DFT results

The ligand transfer F* + SiCl2(CH3)2 → Cl* + SiFCl(CH3)2, which hands Cl to a top Li atom (originally bonded to 5 F) on LiF(100) (1.18 nm² cell) was studied in transition-state theory on r2SCAN+rVV10 (remark: this method missed its lab check on barriers; a lower path may exist; the products lie above the transition state), where its log10(k/s⁻¹) from the adsorbed state at 150 °C equals 1.9, its log10(k/s⁻¹) from the adsorbed state at 250 °C equals 4.0 and its log10(k/s⁻¹) from the adsorbed state at 350 °C equals 5.3. Au diffusion along the coincidence interface of Cu(111) with Ti-terminated TiN(111) (matched at 4:3 surface cells, rotated by 30°, TiN strained by -2.4% and -2.4%) was studied in r²SCAN (remark: this method missed its lab check; an idealized interface), where its energy of substitutional Au relative to the lowest-energy Au configuration there equals 0.00 eV, its energy of substitutional Au paired with an Cu-site vacancy, relative to the lowest-energy Au state there equals 0.70 eV and its ΔE_int for Au (interstitial or interstitialcy, relative to the most stable Au state there) equals 1.03 eV. A Co atom (in C2HCoO2; bonded to H and 2 C, and to 3 Si of the surface) of the adsorbed product of the step Si-H* + CoCp(CO)2 → Si-Co(CO)2* + CpH on H–Si(100)(2×1) with one Si–H bond per dimer atom (coverage 0.85 per nm²) was studied in HSE06 ΔSCF on r2SCAN+rVV10 geometries (remark: its lab check passed, but had no case like this; its calibration, in a metal, may not carry over; the product may have lower forms; less sure for a transition metal in a compound), where its Co 2p3/2 binding energy (referenced to the vacuum level of the adsorbate-free surface, calibrated to one measured line) equals 784.08 eV. Within r²SCAN, diffusion of interstitial Rh in W (tungsten) (space group Pm3̄n, no. 223) (remark: this method missed its lab check) is found to have a highest saddle-point energy relative to the substitutional solute of 7.27 eV. Within r²SCAN, an O atom (bonded to 1 In, 1 Ga and 1 Zn; to 2 In, 1 Ga and 1 Zn without the defect; 3.31 Å from the defect) at an O vacancy (charge 0; the missing O was bonded to 2 In, 1 Ga and 1 Zn; nearest metals Ga at 2.2 Å, Zn at 2.2 Å, In at 2.3 Å, In at 2.6 Å and In at 3.0 Å) in amorphous phase of In-Ga-Zn-O with 2:1:1 cation stoichiometry (remark: not checked against measurements; a learned potential made the glass; includes a lasting rearrangement of the glass; with the core hole its sign may differ) is found to have an initial-state oxygen 1s core-electron binding energy minus its mean value in the film without defects of 0.17 eV and an initial-state O 1s core-level binding energy shift relative to the same atom in the defect-free structure of -0.07 eV. Within PBEsol on HSE06 geometries, a complex of W on the Hf site and Mg on the Hf site in HfZrO₄ (HZO) (space group Pc, no. 7) (polar orthorhombic phase, Hf and Zr in alternate (001) planes, charge -2, spin 1, about C1 symmetry, nucleus: O with 1 W at 2.09 Å, 2 Zr at 2.16 to 2.25 Å and 1 Hf at 2.24 Å, 2.09 Å from the atom with the most spin) (remark: the sign means little, as η is near 1) is found to have a ¹⁷O quadrupole coupling constant of 1.48 MHz. layered hexagonal (held flat) Al0.67Sc0.33N with C on 4.17% of the anion sites and O on 4.17% of the anion sites (stress-free, one quasi-random Al32Sc16C2N44O2 cell) was studied in HSE06 on r2SCAN+rVV10 geometries (remark: not checked against measurements), where its relative energy with respect to the wurtzite phase equals 85.5 meV per formula unit. Within HSE, a complex of vanadium on the Si site and Mg on the Si site in 4H-silicon carbide (4H polytype, charge 0, spin 1/2, on the hexagonal site of Si and the quasi-cubic site of Si, about C1 symmetry, nucleus: Si with 4 C at 1.85 to 1.89 Å, 1.85 Å from the atom with the most spin, the higher in isotropic coupling's size of 2 such) is found to have a spin density integrated over the atom's Voronoi cell of 0.005 electrons, a PAW-sphere s spin population of the atom of -0.003 electrons, a p contribution to the site's PAW-sphere spin magnetisation of -0.002 electrons and a d-projected spin magnetization within the atom's PAW sphere of 0.010 electrons. Within r²SCAN, the (111) facet of InSb (indium antimonide) (space group F4̄3m, no. 216) (18.9 Å slab, with a stepped cut in a cell of 9.27 × 9.27 Å at 60°, on one of the slab's two faces, for the In atom 2.07 Å below the outermost atom) (remark: may depend on the slab's thickness) is found to have a net Bader charge of 0.56 e and a minimum In-Sb distance of 2.877 Å. Within ωB97M-V/C-PCM//B3LYP-D4, Si-O bond breaking by HF₂⁻(aq) in SiO₂ modeled as a SiF₃-OSi(OH)₃ cluster (1 further explicit water, etchant at 1 mol/L, associative path) (remark: this method missed its lab check; the change with temperature is unreliable; with so few waters the barrier may be far off) is found to have a decadic logarithm of the Eyring–Polanyi rate per bond in s⁻¹ at 80 °C with etchant at 1 mol dm⁻³ of 6.0. Mo-O bond breaking by OH⁻(aq) in MoO₃ modeled as a MoO₂(OH)-OMoO₂OH cluster (6 further explicit waters, etchant at 1 mol/L, hydrolysis) was studied in ωB97M-V/SMD//B3LYP-D4 (remark: this method missed its lab check; the metal has fewer neighbors than in many solids, so may react far more easily than its film; the metal may hold too few waters; ωB97M-V's barriers on metals are below measured ones; forms with a further bridge, which can be much lower, were left out), where its Gibbs free energy of activation ΔG‡ at 25 °C for the greatest climb from the reactants or any previously reached minimum equals 41.3 kJ/mol and its decadic logarithm of the Eyring–Polanyi rate per bond in s⁻¹ at 25 °C with etchant at 1 mol dm⁻³ equals 5.6. Within TASK on r2SCAN geometries, heavily V-doped Si₃Ge (P-4m2) with 2.08% substitution on the Si sublattice (7.5×10²⁰ cm⁻³) (ordered alloy, periodic array of neutral dopants, site beside 2 Si and 2 Ge, at the undoped r2SCAN lattice, site symmetry mm2, no spin-orbit coupling) (remark: not checked against measurements; another form is close in energy, and other methods may prefer it) is found to have a vanadium character of the conduction band edge of 1.3 % and a difference in conduction band edge energy between spin channels (minority minus majority) of 0.008 eV. A complex of Sc on the Hf site and Nb on the Hf site in monoclinic hafnium oxide (space group P2₁/c, no. 14) (charge -1, spin 1/2, about C1 symmetry, nucleus: Nb with 7 O at 1.96 to 2.28 Å, part of the defect and with the most spin) was studied in HSE (remark: transition-metal guests' couplings missed their lab check; much of the isotropic part may be the PAW potential's error; the PAW potential put a test molecule's isotropic part far off; the orbital term is left out, and may be large), where its isotropic part of the ⁹³Nb hyperfine tensor equals -250 MHz. Within B3LYP-D4/C-PCM, the fifth transition state in the aqueous cleavage of the Si-O bond of Si(OH)3-OGa(OH)2(H2O) (a cluster model of a silicate of Ga) by HF with H3O⁺ (3 further explicit waters, etchant at 1 mol/L, its parts already together, associative path; at this point: Si-O breaks) is found to have a Si–O(leaving group) distance of 2.743 Å and an abs(ν_imag) of 59 1/cm. An O atom (bonded to 2 In and 2 Zn; 3.43 Å from the defect) at interstitial H (charge -1; as a hydroxyl; nearest metals Zn at 2.5 Å, Zn at 2.6 Å, Zn at 2.6 Å, Ga at 2.7 Å and In at 2.7 Å) in amorphous phase of In-Ga-Zn-O with 2:1:3 cation stoichiometry was studied in r²SCAN (remark: not checked against measurements; a learned potential made the glass; it may ionize in a larger cell; metals trap two of the electrons, and in HSE06 such forms are almost never as stable as charge +1; without the cell's charged background, about 0.2 eV higher per unit of positive charge; with the core hole its sign may differ), where its initial-state oxygen 1s core-electron binding energy minus its mean value in the film without defects equals 0.28 eV and its initial-state O 1s core-level binding energy shift relative to the same atom in the defect-free structure equals 0.12 eV. S replacing a dangling-bond N atom whose three back-bonds go to Ga, near the SiO₂/Al₀.₂₅Ga₀.₇₅N interface on the polar faces of Al₀.₂₅Ga₀.₇₅N (1.1 Å into the Al0.25Ga0.75N from interface 2, the N face, (000-1), of Al0.25Ga0.75N against SiO2) was studied in TASK (remark: one site in one model; shallow levels aren't counted; the defect moves or rebonds away from this site), where its equilibrium trap charge state with the Fermi level at Ev of Al₀.₂₅Ga₀.₇₅N equals 2 e and its stable charge state for the Fermi level at the Al₀.₂₅Ga₀.₇₅N conduction band minimum equals 0.00 e. Within RPBE on rescaled r2SCAN geometries, cleavage along a (111) plane doped with Sc at Rh sites in Rh (rhodium) (space group Fm3̄m, no. 225) (4.0 Sc per nm² or 1 per 4 primitive cells of the plane, neutral cell, cut between atomic planes 2.19 Å apart) (remark: not checked against measurements; may be of another magnetic state) is found to have a change in unrelaxed cleavage energy per Sc atom with respect to the pristine crystal of -0.06 eV, a σ_max of the rigid traction–separation curve (estimated at the r²SCAN peak position) of 27.6 GPa and a relative change in maximum cleavage stress with respect to the pristine crystal, estimated at the separation where the r²SCAN traction peaks of -7.5 %. N on the O site in zincite (zinc oxide) (charge +1, 2 unpaired electrons, no free-carrier scattering, 1e20 defects/cm³, averaged over directions) was studied in HSE06 (partly with r2SCAN force constants) + T-matrix and Boltzmann transport (remark: the same calculation in r2SCAN missed its lab check on dopants that give free carriers; the defect's scattering is probably a little low; leaves out scattering by the defect's spin or reorientation; from a small supercell, whose images affect the defect strongly), where its relative reduction in κph (300 K) equals 54 % and its excess thermal resistivity at 300 K equals 22 m K/kW. Within PBEsol ΔSCF on r2SCAN+rVV10 geometries, a Si atom (in SiH3; bonded to 3 H, and to O of the surface) of reacted SiH3Cl (split into SiH3 (on O) and Cl (on Zr)) on bare monoclinic-phase ZrO₂ (1̄11) substrate (coverage 0.75 per nm²) (remark: its lab check passed, but had no case like this; other products may be lower) is found to have a Si 2p3/2 binding energy (referenced to the vacuum level of the adsorbate-free surface, calibrated to one measured line) of 106.27 eV. Within harmonic transition-state theory on optB88-vdW//rev-vdW-DF2, the reaction Co(tmeda)(CH3)Cl* → Co(tmeda)Cl* + CH3* on Co(0001) (tmeda: tetramethylethylenediamine) (remark: the same calculation in rev-vdW-DF2 missed its lab check on barriers; only an estimate, as no saddle converged) is found to have a lg(k_fwd/s⁻¹) at 200 °C of 6.2, a lg(k_fwd/s⁻¹) at 300 °C of 7.3 and a lg(k_fwd/s⁻¹) at 400 °C of 8.0. A complex of an As vacancy and Si on the Ga site in CuAu-I ordered InGaAs₂ (space group P4̄m2, no. 115) (In and Ga in alternate (001) planes (the real alloy is mostly random), charge 0, Cs symmetry, local vibrational mode: the highest of 3) was studied in HSE06 at r2SCAN's lattice, where its harmonic vibrational frequency (64-site supercell, single k-point) equals 323 1/cm. Within ωB97M-V/SMD//B3LYP-D4, the NH₃-aided aqueous reaction of water with the SiGe model cluster GeH₂(OH)-SiH₃ that breaks the Ge–Si bond (3 further explicit waters, etchant at 1 mol/L, direct path with no adduct) (remark: this method missed its lab check; ωB97M-V's barriers for Ge and SiGe are far above those from measured etch rates) is found to have a gas-phase electronic contribution to ΔG‡ at 25 °C of 142.8 kJ/mol, an implicit solvation contribution to the free energy barrier at 25 °C of -72.9 kJ/mol, a zero-point energy contribution to the Gibbs free energy of activation at 25 °C of 6.5 kJ/mol, a thermal enthalpy contribution to the Gibbs free energy of activation at 25 °C of -0.1 kJ/mol and a −TΔ‡S (25 °C) of 49.1 kJ/mol. the aqueous conversion of [Ta(C6H12NO3)(OH)2] (distorted octahedral, singlet, ligand bound by 3 alcohol O and 1 amine N) to [Ta(C6H12NO3)(OH)2(H2O)] (pentagonal bipyramidal, singlet, ligand bound by 3 alcohol O and 1 amine N) (balanced by liquid water; ligand, in any protonation state: triethanolamine) was studied in LC-ωPBE-D3(BJ)/SMD//B3LYP-D4 with no outer waters (remark: not checked against measurements), where its standard-state Gibbs free energy change (25 °C) equals 30.0 kJ/mol. Within r²SCAN, an O atom (bonded to 3 In; to 4 In without the defect; 3.02 Å from the defect) at an O vacancy (charge 0; the missing O was bonded to 4 In; nearest metals In at 1.9 Å, In at 2.1 Å, In at 2.3 Å, In at 2.8 Å and In at 3.9 Å) in In₂O₃ (amorphous) (remark: not checked against measurements; a learned potential made the glass; the structure isn't a minimum in HSE06; it may ionize in a larger cell; with the core hole its sign may differ) is found to have an initial-state oxygen 1s core-electron binding energy minus its mean value in the film without defects of 0.03 eV and an initial-state O 1s core-level binding energy shift relative to the same atom in the defect-free structure of -0.26 eV.